Calculated properties

crystal	case	theory	remark	peak position of the electron-impact ionization cross section [eV]
gaseous SnCl2I2	name: dichlorodiiodotin	binary-encounter-Bethe (BEB) theory on G0W0 levels//ωB97X-D3(BJ)	not checked against measurements	59
gaseous GaCl(PH3)	name: chloro(phosphine)gallium	binary-encounter-Bethe (BEB) theory on G0W0 levels//ωB97X-D3(BJ)	not checked against measurements	62
gaseous GeH2(OH2)	name: aquadihydridogermanium	binary-encounter-Bethe (BEB) theory on G0W0 levels//ωB97X-D3(BJ)	not checked against measurements	60
gaseous GeCl2(OEt)	name: dichloro(ethoxo)germanium	binary-encounter-Bethe (BEB) theory on G0W0 levels//ωB97X-D3(BJ)	not checked against measurements	72
gaseous BMe3(OMe2)	name: (dimethyl ether)trimethylboron	binary-encounter-Bethe (BEB) theory on G0W0 levels//ωB97X-D3(BJ)	not checked against measurements	74
gaseous BBr3(thf)	name: tribromo(tetrahydrofuran)boron	binary-encounter-Bethe (BEB) theory on G0W0 levels//ωB97X-D3(BJ)	not checked against measurements	67
gaseous CoI	name: cobalt monoiodide	binary-encounter-Bethe (BEB) theory on Hartree-Fock orbitals with an ωB97M-V threshold	not checked against measurements	62
gaseous Se(OH)(OMe)	name: hydroxo(methoxo)selenium	binary-encounter-Bethe (BEB) theory on G0W0 levels//ωB97X-D3(BJ)	not checked against measurements	78
gaseous GeF4(NMe3)	name: tetrafluoro(trimethylamine)germanium	binary-encounter-Bethe (BEB) theory on G0W0 levels//ωB97X-D3(BJ)	not checked against measurements	94
gaseous AsN	name: arsenic mononitride	binary-encounter-Bethe (BEB) theory on G0W0 levels//ωB97X-D3(BJ)	not checked against measurements	68
gaseous In(CF3)3	name: tris(trifluoromethyl)indium	binary-encounter-Bethe (BEB) theory on Hartree-Fock orbitals with an ωB97M-V threshold	not checked against measurements; its ionization threshold is unsure	124
gaseous SiMe2(CF3)	name: dimethyl(trifluoromethyl)silicon	binary-encounter-Bethe (BEB) theory on G0W0 levels//ωB97X-D3(BJ)	not checked against measurements	86
gaseous ZnEt(OSiMe3)	name: ethyl(trimethylsiloxo)zinc	binary-encounter-Bethe (BEB) theory on G0W0 levels//ωB97X-D3(BJ)	not checked against measurements	76
gaseous Li(dmae)	name: (2-dimethylaminoethoxo)lithium	binary-encounter-Bethe (BEB) theory on G0W0 levels//ωB97X-D3(BJ)	not checked against measurements	74
gaseous SiMeBr3	name: tribromo(methyl)silane	binary-encounter-Bethe (BEB) theory on G0W0 levels//ωB97X-D3(BJ)	not checked against measurements	62
gaseous InMeBr2	name: dibromo(methyl)indium	binary-encounter-Bethe (BEB) theory on G0W0 levels//ωB97X-D3(BJ)	not checked against measurements	66
gaseous PH2(OEt)	name: ethoxyphosphine	binary-encounter-Bethe (BEB) theory on G0W0 levels//ωB97X-D3(BJ)	not checked against measurements	74
gaseous AlH3	name: aluminium trihydride	binary-encounter-Bethe (BEB) theory on G0W0 levels//ωB97X-D3(BJ)	not checked against measurements	54
gaseous GeBr	name: bromogermylidyne radical	binary-encounter-Bethe (BEB) theory on G0W0 levels//ωB97X-D3(BJ)	not checked against measurements	52
gaseous c-C4F8	name: octafluorocyclobutane	binary-encounter-Bethe (BEB) theory on G0W0 levels//ωB97X-D3(BJ)	not checked against measurements	118
gaseous SiH2(NHtBu)	name: (tert-butylamido)dihydridosilicon	binary-encounter-Bethe (BEB) theory on G0W0 levels//ωB97X-D3(BJ)	not checked against measurements	70
gaseous HtBu-amd	name: N,N'-di-tert-butylacetamidine	binary-encounter-Bethe (BEB) theory on G0W0 levels//ωB97X-D3(BJ)	not checked against measurements	73